Simulation summary

According to the study of doping limits (r²SCAN, against HSE06's band edges), Nb4Bi5AgO18 (space group Cm) has an n-type pinning energy below the CBM of 2.03 eV and a p-type doping limit relative to the valence band maximum of 1.58 eV.
According to the study of doping limits (r²SCAN, against HSE06's band edges), NbPrNaKO5 (space group P4/nmm) has an n-type pinning energy below the CBM of -0.03 eV and a p-type doping limit relative to the valence band maximum of 1.13 eV.
According to the study of doping limits (r²SCAN, against HSE06's band edges), chalcopyrite MgSiP2 (space group I-42d) has an n-type pinning energy below the CBM of -0.44 eV and a p-type doping limit relative to the valence band maximum of 0.29 eV.
According to the study of doping limits (r²SCAN, against HSE06's band edges), Ga2InN3 (space group Cmc2_1) has an n-type pinning energy below the CBM of -1.40 eV, a p-type doping limit relative to the valence band maximum of 0.11 eV and a higher of the two doping limits, each measured into the gap from its band edge of 0.11 eV.
At the the study of doping limits (r²SCAN, against HSE06's band edges) level, Ag2HgSiS4 (space group I-42m) shows an n-type pinning energy below the CBM of 0.45 eV, a p-type doping limit relative to the valence band maximum of 0.35 eV and a lower of the n-type and p-type doping limits of 0.35 eV.
At the the study of doping limits (r²SCAN, against HSE06's band edges) level, scheelite-type barium tungsten oxide shows an n-type pinning energy below the CBM of 0.869 eV and a p-type doping limit relative to the valence band maximum of 1.36 eV.
At the the study of doping limits (r²SCAN, against HSE06's band edges) level, GaZn2O2N (space group Cmc2_1) shows an n-type pinning energy below the CBM of -0.73 eV, a p-type doping limit relative to the valence band maximum of 2.26 eV and a lower of the n-type and p-type doping limits of -0.73 eV.
At the the study of doping limits (r²SCAN+rVV10, against HSE06's band edges) level, Al4CdP4Se (space group R3m) shows an n-type pinning energy below the CBM of 0.17 eV and a p-type doping limit relative to the valence band maximum of 0.67 eV.